Calculated properties

formula, space group, method, valence-band separation Ev1 − Ev2 [eV]
BaSrAg2As2, P-3m1, r2SCAN+rVV10, 0.00